First-principles data

Formula, Space group, Case, Method, Remark, Mode-averaged phonon scattering rate at 2 THz due solely to defect-induced mass disorder [ns⁻¹], Mode-averaged phonon scattering rate at 3 THz due solely to defect-induced mass disorder [ns⁻¹], Mode-averaged phonon scattering rate at 4 THz due solely to defect-induced mass disorder [ns⁻¹], Mode-averaged phonon scattering rate at 6 THz due solely to defect-induced mass disorder [ns⁻¹], Mode-averaged phonon scattering rate at 8 THz due solely to defect-induced mass disorder [ns⁻¹], Mode-averaged phonon scattering rate at 12 THz due solely to defect-induced mass disorder [ns⁻¹]
3C-SiC, F-43m, "Be on C's site, neutral, 2 unpaired electrons, 1e20 defects/cm³", HSE06 (partly with r²SCAN force constants) + T-matrix and Boltzmann transport, "the same calculation in r2SCAN missed its lab check; leaves out scattering by the defect's spin or reorientation; from a small supercell, whose images affect the defect strongly", 0.00073, 0.0038, 0.012, 0.069, 0.30, 0.51